Computed values

[HSEsol] In2O3 [P-4m2]: calculated band gap = 0.00 eV; vs measured: In2O3 (cubic bixbyite, Ia-3): optical gap 3.75 eV
[GGA-PBE] cubic cerium dioxide, [111] axis strained by +4.5%, remaining dimensions unchanged: ΔE vs. the undeformed cell = 16.65 meV atom⁻¹, uniaxial stress (tension positive) = 8.563 GPa
[GGA-PBEsol] InN2Sc [No. 123]: single-crystal elastic constant C33 = 310.5 GPa, single-crystal elastic constant C44 = 129.1 GPa
[GGA-PBEsol] AgPt6Zn [No. 123], [100] axis strained uniaxially by -0.5%: cell volume per atom = 14.9 Å³ per atom
[GGA-PBE] AsNbPTa [No. 156], shear strain of +2.4% between the [11-20] and [0001] directions: average nearest-neighbor distance = 2.539 angstrom, minimum distance from As to its nearest neighbors = 2.606 angstrom, longest As–neighbour distance in the first coordination sphere = 2.669 angstrom
[GFN1-xTB (tight binding)] Ge3Sn [No. 11]: cell volume per atom = 26.1 Å³ per atom
[r2SCAN meta-GGA] FeMnPt2 [No. 47]: DOS near EF (about ±0.4 eV) = 0.436 states/eV per atom, largest local spin magnetic moment μ_spin = 3.846 Bohr magnetons
[PET-MAD-S 1.6+D3(BJ) (machine-learned potential)] Ga4S2SeTe [No. 156]: bulk modulus B = 31 GPa
[GGA-PBEsol] AgIr8La3 [No. 160], +1.5% biaxial (0001) strain at constant perpendicular cell length: average nearest-neighbor distance = 2.791 angstrom, minimum distance from La to its nearest neighbors = 3.096 angstrom, longest La–neighbour distance in the first coordination sphere = 3.712 angstrom
[DFT-LDA] α-gallium(III) oxide [No. 167] (remark: doubtful: it includes the strain energy of another functional's geometry): ΔE (vs. C2/m phase) = 0.83 meV atom⁻¹
[GGA-PBEsol] Cd2F6Zn [No. 164]: electron effective mass = 0.37 m_e
[r2SCAN meta-GGA] MgZn4S5 [R3m], -1.5% biaxial strain in the (0001) plane: cell volume per atom = 19.8 Å³ per atom